DFT results

Compound & Symmetry & Theory & Result \\
\hline
Sc3PuS4 & R-3m & r2SCAN meta-GGA & ρ × λ (worst axis) 43.5 ×10⁻¹⁶ Ω m²; spin polarization P of the electric current -56 % \\
RhAgZn4 & C2/m & r2SCAN meta-GGA & ρ × λ (worst axis) 12.7 ×10⁻¹⁶ Ω m² \\
SrZrRuO6 & P-31c & r2SCAN meta-GGA & ρ × λ (worst axis) 90.6 ×10⁻¹⁶ Ω m²; spin polarization P of the electric current 100 % \\
MgPd2In & P4/mmm & r2SCAN meta-GGA & ρ × λ (worst axis) 9.45 ×10⁻¹⁶ Ω m² \\
Ru2Ge & Pnma & r2SCAN meta-GGA & ρ × λ (worst axis) 18.0 ×10⁻¹⁶ Ω m² \\
V4W5Mo4 & C2/m & r2SCAN meta-GGA & ρ × λ (worst axis) 10.0 ×10⁻¹⁶ Ω m² \\
Fe7B3 & P63mc & r2SCAN meta-GGA & ρ × λ (worst axis) 24.2 ×10⁻¹⁶ Ω m²; spin polarization P of the electric current 68 % \\
SrNi5Sb2 & Immm & r2SCAN meta-GGA & ρ × λ (worst axis) 20.8 ×10⁻¹⁶ Ω m² \\
Ag6Al & I4/mmm & r2SCAN meta-GGA & ρ × λ (worst axis) 12.5 ×10⁻¹⁶ Ω m² \\
BaMg6Zn2 & P4/mmm & r2SCAN meta-GGA & ρ × λ (worst axis) 19.2 ×10⁻¹⁶ Ω m² \\
BaScBi3 & Pbcm & r2SCAN+rVV10 & ρ × λ (worst axis) 780 ×10⁻¹⁶ Ω m² \\
Sr3Rh3P2 & Pnma & r2SCAN meta-GGA & ρ × λ (worst axis) 61.8 ×10⁻¹⁶ Ω m² \\